| Compound | Space group | System | Functional | Remark | Result |
|---|---|---|---|---|---|
| ZrN | P63/mmc | +1.6% biaxial strain in the (0001) plane | AM05 | doubtful | ⟨v_F⟩ 4.676 10⁵ m/s |
| NiAuSn6Bi2 | P2 | - | PET-OMat-S (machine-learned potential) | - | average volume per atom 26.0 A^3/atom |
| SiSn | P-3m1 | - | PET-MAD-S 1.6 (machine-learned potential) | - | softest optical mode frequency at q = 0 (negative if unstable) 55.31 cm⁻¹ |
| cubic SrTiO3 | - | - | r²SCAN | - | E − E(P63/mmc) -46.25 meV atom⁻¹ |
| alpha-Ta2C | P-3m1 | +1.2% biaxial strain in the (0001) plane | r²SCAN | doubtful: it includes the strain energy of another functional's geometry | strain energy 1.092 meV atom⁻¹ |
| Bi2FeInO6 | R3 | - | MACE-MPA-0 (machine-learned potential) | - | compression modulus 95 GPa |
| FePt2Ni9 | Cmmm | - | GGA-PBE | - | average volume per atom 11.9 A^3/atom |
| PbSnCl6 | R3 | - | PBE+D3 | - | electron effective mass 1.52 m₀ |
| Be2HgZn3S6 | P3m1 | - | GGA-PBE | - | calculated min. direct gap 0.970 eV |
| Rb2MnTe2 | Ibam | at 4 GPa | GGA-PBEsol | doubtful | electron effective mass 4.32 m₀ |
| FeI2 | - | sheet, +1.2% biaxial strain in its plane | GGA-PBE | - | average nearest-neighbour interatomic distance 2.843 angstrom; z_max − z_min of the atomic positions 3.189 angstrom; distance from iodine to the closest atom in its first coordination shell 2.843 angstrom; distance from iodine to the furthest atom in its first coordination sphere 2.843 angstrom |
| Sc4InN5 | C2/m | +1% biaxial strain in the (001) plane | r²SCAN | - | a-axis length 10.73 angstrom; b 3.251 angstrom; lattice parameter c 7.852 angstrom; volumetric mass density 5.097 g/cm3; average nearest-neighbour interatomic distance 2.235 angstrom; distance from indium to the closest atom in its first coordination shell 2.310 angstrom |
| In3GaSe3S | P3m1 | +2% biaxial strain in the (0001) plane | HSE | - | calculated min. direct gap 0.767 eV |
| Hg2ZnTe3 | Imm2 | +2% uniaxial strain along [010] | GGA-PBE | - | strain energy 1.758 meV atom⁻¹; stress along the uniaxial loading direction (positive for tension) 0.843 GPa |
| FeTaN2 | P-6m2 | - | PET-OMat-S (machine-learned potential) | - | average volume per atom 10.3 A^3/atom |
| Ge3Si | P-4m2 | +4.5% shear strain between [100] and [001] | TPSS | - | strain energy 8.911 meV atom⁻¹; τ 2.741 GPa |
| Si3CSn2 | P3m1 | at 4 GPa | GGA-PBEsol | - | dilatation ΔV/V -6.183 % |
| Cs3BiSbBr9 | P3m1 | - | GGA-PBE | - | hole effective mass m_h* harmonically averaged over directions 1.492 m₀ |
| RuBi2 | Pnnm | - | PET-MAD-S 1.6 (machine-learned potential) | - | average volume per atom 24.0 A^3/atom |
| NiRu | P4/mmm | - | GGA-PBE | - | average volume per atom 12.3 A^3/atom |
| InGaN2 | R-3m | - | PET-OMAD-S+D3(BJ) (machine-learned potential) | - | compression modulus 203 GPa |
| LaNdO3 | P3m1 | +0.8% biaxial strain in the (0001) plane | DFT-LDA | - | lattice strain perpendicular to the (0001) planes -1.026 % |
| Al2PAs | P3m1 | - | GFN1-xTB (tight binding) | - | average volume per atom 21.5 A^3/atom |
| Cs2PbSnI6 | P4/mmm | - | PET-MAD-S 1.6 (machine-learned potential) | - | arithmetic mean of the Voigt and Reuss shear moduli 7.49 GPa; polycrystalline Young's modulus (Hill) 19.35 GPa; second-order elastic constant C11 36.97 GPa; second-order elastic constant C12 4.70 GPa; second-order elastic constant C13 4.83 GPa; second-order elastic constant C33 36.96 GPa |